{"formula": "SiC", "sg": "P6₃mc", "case": "substitutional Se on the Si site at the (4,1) stacking fault on the (0001) plane, polytype 4H, Zhdanov numbers along the outward normal of the Si face, net charge 0", "xc": "r²SCAN (VASP)", "V_rel (far from the fault) [Å³]": 8.8}
{"formula": "AlN", "case": "vacancy–P defect pair (VN–PN), in the most stable geometry along its diffusion pathway", "xc": "DD-r²SCAN", "remark": "a rival form or path lies close; not checked against measurements", "relaxation volume (charge state +1, electron reservoir at the VBM) [Å³]": 13.7, "trace of the relaxation volume tensor for q = +1, E_F at the CBM [Å³]": 20.7}
{"formula": "Si", "case": "interstitial Zn atom (Znᵢ), in the most stable geometry along its diffusion pathway", "xc": "r2SCAN meta-GGA", "remark": "this method missed its lab check", "relaxation volume in charge state 0 [Å³]": 9.3}
{"formula": "monoclinic HfO₂", "sg": "P2₁/c", "case": "interstitial Na atom (Naᵢ), in the most stable geometry along its diffusion pathway", "xc": "HSE06 hybrid DFT", "remark": "a rival form or path lies close; not checked against measurements", "relaxation volume (charge state +1, electron reservoir at the VBM) [Å³]": 7.5, "trace of the relaxation volume tensor for q = +1, E_F at the CBM [Å³]": 7.6}
{"formula": "GaN", "case": "vacancy–Sc defect pair (VGa–ScGa), in the most stable geometry along its diffusion pathway", "xc": "DFT (PBEsol)", "remark": "a rival form or path lies close; not checked against measurements", "relaxation volume (charge state -3, electron reservoir at the VBM) [Å³]": 8.4, "trace of the relaxation volume tensor for q = -3, E_F at the CBM [Å³]": -8.4}